First-principles data

| Compound | Space group | Method | Result |
|---|---|---|---|
| Rb2TeS2 | Cmc21 | r2SCAN+rVV10 | a-axis hole mass m_h,a 1.6 mₑ; hole effective mass along the b axis 1.7 mₑ; c-axis hole effective mass 2.0 mₑ |
| NiHg4 | Im-3m | r²SCAN | shortest Ni–Hg bond length 2.63 Å |
| CuMnS2 | Cm | r²SCAN | plasma energy ħω_p 1.62 eV; Fermi velocity v_F (rms) 2.45 ×10⁵ m/s; product of resistivity and mean free path 48.8 ×10⁻¹⁶ Ω m²; minimum plasma frequency 0.59 eV; largest principal value of ω_p 2.27 eV; figure of merit ρλ along the optimal transport axis 26.4 ×10⁻¹⁶ Ω m² |
| C5H5BrCuN3O2 | P21/c | r2SCAN+rVV10 | calculated E_g (direct) 0.72 eV |